Q: What does PBEsol give for the (11-20) surface of WMoN2 (P3m1) (7.3 Å film)?
A: The DOS within ~0.2 eV of E<sub>F</sub> is 0.470 states/eV per atom.